Simulation summary

Mo1 Si8 Ti1 Zr2 (P2, No. 3) by LAK → density of states within about 0.4 eV of the Fermi energy 0.300 states/eV per atom
gamma′-NbCo3 by r²SCAN → computed energy band gap 0.0 eV
Br6 Cs3 Lu1 (Fm-3m, No. 225), pressure: 1.5 GPa by PBE → computed energy band gap 4.4 eV
HgZnCl4, sheet, +3% uniaxial strain in its plane, at right angles to a shortest lattice vector, other dimensions held by PBE → average nearest-neighbor distance 2.549 Å, separation of the outermost nuclei along the surface normal 2.813 Å, shortest bond length from Zn to its first coordination sphere 2.490 Å, longest center-to-vertex distance in the Zn coordination polyhedron 2.553 Å